DFT results

compound  space group  case  method  computed band gap [eV]
MgNi2Si2  I4/mmm  (100) surface, 5.7 Å film  PBEsol+DMFT  0.00
BaLuAuTe3  Cmcm  -  DFT-PBEsol  0.46